DFT results

According to r²SCAN, an O atom (bonded to 1 In and 2 Ga; 3.97 Å from the defect) (the higher in coupling of 2 such) at interstitial H (charge +1; as a hydroxyl; nearest metals Zn at 2.3 Å, Zn at 2.4 Å, In at 2.5 Å, Ga at 2.7 Å and Ga at 3.4 Å) in amorphous InGaZnO4 of low density (5.53 g/cm³) (remark: such values missed their lab check; a learned potential made the glass) has a ¹⁷O C_Q of 6.01 MHz and an asymmetry parameter of the nuclear quadrupole interaction of 0.32.